Simulation summary

Task: estimate the r²SCAN result for SrKP in Pnma.
Answer: net magnetic moment μ 0.00 μB/atom

Task: estimate the r²SCAN result for Ti2In2N in R-3m.
Answer: compression modulus 113 GPa

Task: estimate the r²SCAN result for NbTi3C4 in Cmmm.
Answer: net magnetic moment μ 0.00 μB/atom

Task: estimate the r2SCAN+rVV10 result for Hg3Tl2Te4 in C2/c.
Answer: G 13 GPa and Young's modulus 32 GPa

Task: estimate the r2SCAN+rVV10 result for uzonite (As4S5).
Answer: E_f -0.16 eV/atom

Q: What does r²SCAN give for BaYMn4P4 in P4/mmm?
A: The E_f is -0.97 eV/atom.

Q: What does r²SCAN give for Al2YGe2 in P-3m1?
A: The net magnetic moment μ is 0.00 μB/atom.

Task: estimate the r2SCAN+U result for Cr2Li4Si3O10 in C2/c.
Answer: net magnetic moment μ 0.00 μB/atom